When a Zn dopant on a Bi site in BiSbTe3 in P2/m (ordered alloy) is calculated with r²SCAN+rVV10 with HSE06 band edges + a hydrogenic model with r²SCAN's band mass (remark: an unsure finite-size correction; spin-orbit coupling matters here, and is left out; this method missed its lab check), the acceptor ionization energy (0/−1) is 0.00 eV and the (0/−1) defect level below the bottom of the conduction band is 0.60 eV.
When a C vacancy complexed with an Al dopant on a Si site in 4H-CSi in P63mc (C on h and Si on k, m = 0 μB at charge +1, m = 1 μB at charge 0, q = +1 in a metastable configuration) is calculated with DD-r²SCAN, the (+1/0) defect level above the top of the valence band is 2.04 eV and the donor ionization energy (+1/0) is 1.46 eV.
When Pt in an interstitial position in O3PbZr in Pbam is calculated with r²SCAN with HSE06 band edges (remark: a lower state may be missing; spin-orbit coupling matters here, and is left out; less sure for a partly filled d or f shell; a charge may not be stable; the host's gap is unsure), the (+4/+3) defect level above the top of the valence band is 0.95 eV, the (+4/+3) defect level below the bottom of the conduction band is 2.91 eV, the (+3/+2) defect level above the top of the valence band is 1.10 eV and the (+3/+2) defect level below the bottom of the conduction band is 2.76 eV.
We ran HSE06 on interstitial B in Si2CN4 in Aea2 (remark: a lower state may be missing; the host's gap may be too narrow; this method missed its lab check) and found that its (+1/−1) defect level above the top of the valence band is 3.38 eV, its (+1/−1) defect level below the bottom of the conduction band is 2.41 eV and its (−1/−2) defect level below the bottom of the conduction band is 1.43 eV.
When Se on Si's site next to Zn on Si's site in diamond cubic Si in Fd-3m (in its lowest form at each charge) is calculated with HSE06, the (+1/0) defect level above the top of the valence band is 0.04 eV, the ∂(ε(+1/0) − E_VBM)/∂P is -6 meV/GPa and the pressure coefficient of the (+1/0) transition level relative to the conduction band, as depth below the CBM is -11 meV/GPa.
We ran HSE06 on an O vacancy complexed with an Y dopant on a Hf site in monoclinic HfO2 in P21/c (lowest formation energy configuration for each q) (remark: its two charges lie on unlike sites or axes; not checked against measurements) and found that its acceptor ionization energy (0/−1) is 4.52 eV, its ∂(ε(0/-1) − E_VBM)/∂P is 1 meV/GPa and its pressure coefficient of the (0/-1) transition level relative to the conduction band, as depth below the CBM is -1 meV/GPa.
We ran HSE06 on W in an interstitial position in ordered Mg0.25Zn0.75Se in P-43m (ordered alloy) (remark: a lower state may be missing; spin-orbit coupling matters here, and is left out; less sure for a partly filled d or f shell; the host's gap may be too narrow; this method missed its lab check) and found that its (+3/+2) defect level above the top of the valence band is 0.94 eV, its (+3/+2) defect level below the bottom of the conduction band is 1.70 eV, its (+2/+1) defect level above the top of the valence band is 1.72 eV, its (+2/+1) defect level below the bottom of the conduction band is 0.92 eV, its (+1/0) defect level above the top of the valence band is 2.41 eV and its donor ionization energy (+1/0) is 0.23 eV.
When a Bi dopant on a Nb site in ferroelectric LiNbO3 in R3c is calculated with DD-RSH-CAM (remark: spin-orbit coupling matters here, and is left out), the (0/−2) defect level above the top of the valence band is 3.65 eV and the (0/−2) defect level below the bottom of the conduction band is 2.54 eV.
We ran HSE06 on a Se dopant on an O site in monoclinic O2Zr (at the O site with 3 Zr neighbors (average distance 2.09 Å), spin moment 0 μB in the +8 charge state and 1 μB in the +7 charge state) (remark: it has rearranged away from the named sites; one charge is never the lowest (negative U); an unsure charge correction) and found that its (+8/+7) defect level above the top of the valence band is 1.20 eV and its (+8/+7) defect level below the bottom of the conduction band is 4.09 eV.
When a single interstitial W atom in a-HfO2 (averaged over the lowest-energy site in each cell) is calculated with DD-PBE0 on r²SCAN geometries (remark: not checked against measurements; a learned potential made the glass), the (+6/+5) defect level above the top of the valence band is 2.72 eV and the (+2/0) defect level above the top of the valence band is 4.19 eV.
We ran PBEsol on r²SCAN geometries on a single W impurity in phosphosilicate glass at 1 P : 8 Si (averaged over the lowest-energy site in each cell) (remark: not checked against measurements; the glass is a bond-switching model; this method may prefer other sites) and found that its (+3/+2) defect level above the top of the valence band is 0.11 eV.
We ran r²SCAN+rVV10 with HSE06 band edges + a hydrogenic model with r²SCAN's band mass on a Se dopant on a Sb site in ordered Ga0.5Al0.5Sb in P-4m2 (ordered alloy) (remark: spin-orbit coupling matters here, and is left out; this method missed its lab check) and found that its (+1/0) defect level above the top of the valence band is 1.08 eV and its donor ionization energy (+1/0) is 0.01 eV.
We ran HSEsol on Hf on Ga's site next to Mg on Ga's site in beta-Ga2O3 in C2/m (in its lowest form at each charge) (remark: not checked against measurements) and found that its (+1/0) defect level above the top of the valence band is 0.41 eV, its ∂(ε(+1/0) − E_VBM)/∂P is -7 meV/GPa and its pressure coefficient of the (+1/0) transition level relative to the conduction band, as depth below the CBM is 51 meV/GPa.
When interstitial N in HfSiO4 in I41/amd is calculated with HSE06 (remark: a lower state may be missing; an unsure finite-size correction; the carriers may be the host's own; a charge may not be stable; the host's gap may be too narrow; the guest may have taken a host atom's site; this method missed its lab check), the (+5/+3) defect level above the top of the valence band is 0.42 eV and the (+5/+3) defect level below the bottom of the conduction band is 6.83 eV.
When a Ba dopant on a Hf site in ordered Hf0.5Zr0.5O2 in P21 (ordered alloy) is calculated with HSE06 (remark: the host's gap may be too narrow), the (0/−2) defect level above the top of the valence band is 1.61 eV and the (0/−2) defect level below the bottom of the conduction band is 4.13 eV.
We ran HISS on interstitial P in zinc-blende GaP in F-43m (net spin 1 μB at charge 0 and 0 μB at charge -1) (remark: this method missed its lab check) and found that its acceptor ionization energy (0/−1) is 1.48 eV and its (0/−1) defect level below the bottom of the conduction band is 1.06 eV.
When a Cr dopant on a Pb site in ordered PbZr0.5Ti0.5O3 in R3m (site 3a, first coordination shell 9 × O, average site–O distance 2.77 Å) is calculated with r²SCAN with HSE06 band edges (remark: a lower state may be missing; less sure for a partly filled d or f shell; the host's gap is unsure; this method missed its lab check), the (+4/+3) defect level above the top of the valence band is 0.45 eV, the (+4/+3) defect level below the bottom of the conduction band is 3.43 eV, the (+3/+1) defect level above the top of the valence band is 1.40 eV, the (+3/+1) defect level below the bottom of the conduction band is 2.48 eV, the (+1/0) defect level above the top of the valence band is 2.15 eV and the donor ionization energy (+1/0) is 1.72 eV.
When Mg on Al's site next to Y on Al's site in alpha-Al2O3 in R-3c (in its lowest form at each charge) is calculated with HSE06 (remark: its two charges lie on unlike sites or axes; not checked against measurements), the acceptor ionization energy (0/−1) is 1.10 eV, the ∂(ε(0/-1) − E_VBM)/∂P is 8 meV/GPa and the pressure coefficient of the (0/-1) transition level relative to the conduction band, as depth below the CBM is 44 meV/GPa.
When an Au dopant on an Y site in cubic O3Y2 (at the 24d position, 6 × O at ⟨d⟩ = 2.28 Å) is calculated with r²SCAN with HSE06 band edges (remark: spin-orbit coupling matters here, and is left out; less sure for a partly filled d or f shell; an unsure finite-size correction; may be too deep; the carriers may be the host's own; a charge may not be stable; the host's gap may be too narrow), the (−2/−4) defect level above the top of the valence band is 5.14 eV and the (−2/−4) defect level below the bottom of the conduction band is 0.52 eV.
We ran HSE06 on a C dopant on an As site complexed with antisite As on the Ga sublattice in AsGa (lowest formation energy configuration for each q) and found that its acceptor ionization energy (0/−1) is 1.01 eV, its ∂(ε(0/-1) − E_VBM)/∂P is 27 meV/GPa and its pressure coefficient of the (0/-1) transition level relative to the conduction band, as depth below the CBM is 90 meV/GPa.
We ran G₀W₀@r²SCAN + r²SCAN+rVV10 relaxation energies on P in an interstitial position in CdTe (remark: a lower state may be missing; spin-orbit coupling matters here, and is left out; not converged with the cell's size; not checked against measurements) and found that its (+1/0) defect level above the top of the valence band is 1.08 eV and its acceptor ionization energy (0/−1) is 1.28 eV.
We ran r²SCAN+rVV10 with spin–orbit coupling on one Ni adatom on unsupported puckered single-layer GeSe (remark: an unsure charge correction; such values missed their lab check) and found that its (−1/−2) defect level above the top of the valence band is 1.41 eV, its (−1/−2) defect level below the bottom of the conduction band is 0.16 eV and its position of the -1/-2 defect transition level relative to E_vac is -3.56 eV.
When a substitutional O dopant complexed with a substitutional Be dopant in C in Fd-3m (lowest formation energy configuration for each q) is calculated with DD-r²SCAN, the acceptor ionization energy (0/−1) is 2.29 eV, the ∂(ε(0/-1) − E_VBM)/∂P is 9 meV/GPa and the pressure coefficient of the (0/-1) transition level relative to the conduction band, as depth below the CBM is -4 meV/GPa.
We ran r²SCAN on an interstitial titanium impurity in amorphous hydrogenated silicon-rich nitride (SiN:H, 13% H) (averaged over the lowest-energy site in each cell) (remark: not checked against measurements; the glass is a bond-switching model) and found that its (+2/+1) defect level above the top of the valence band is 0.38 eV and its (+1/0) defect level above the top of the valence band is 0.89 eV.